Q: What does QSGW with the vertex give for C20H19O4NS (P1)?
A: The band gap by QSGW with the vertex is 5.46 eV and the least direct gap by QSGW with the vertex is 5.47 eV.

Q: What does DFT (r2SCAN) give for CaGa₂O₄ (C2)?
A: The density is 4.25 g/cm³, the energy above competing phases is 38 meV/atom and the cohesive energy is 5.12 eV/atom.

Q: What does DFT (r2SCAN) give for Sr2Au3Ga5 (Ibam)?
A: The density is 8.75 g/cm³, the energy above competing phases is 0 meV/atom, the cohesive energy is 3.42 eV/atom and the states at Fermi level is 0.36 per eV per atom.

Q: What does DFT (r2SCAN) give for a (011)-oriented surface of Ca₂PtSi₂ (Immm)?
A: The surface energy is 0.86 J/m².

Task: estimate the DFT (r2SCAN) result for the (110) surface of CsKTe3 (Cmc21).
Answer: surface energy 0.16 J/m²

Q: What does DFT (PBEsol) give for LaNbSi (P4/nmm)?
A: The formation energy is -0.57 eV per atom.

Q: What does DFT (r2SCAN) give for Sc₂Mn₃Fe (Cmcm)?
A: The density is 5.38 g/cm³, the energy above competing phases is 70 meV/atom, the cohesive energy is 3.81 eV/atom and the states at Fermi level is 0.53 per eV per atom.

Q: What does DFT (r2SCAN) give for a (001)-oriented surface of Sr₂Ca₂As₂O (I4/mmm)?
A: The surface energy is 0.50 J/m².